With r2SCAN+rVV10, we obtain for Ca<sub>2</sub>ScIn<sub>3</sub>O<sub>8</sub> (calcium scandium indium oxide) [Cm] (remark: doubtful: it includes the strain energy of another functional's geometry) an energy relative to the composition-weighted average of CaSc<sub>2</sub>O<sub>4</sub> and CaIn<sub>2</sub>O<sub>4</sub> in their Cmcm forms of 8.891 meV atom⁻¹.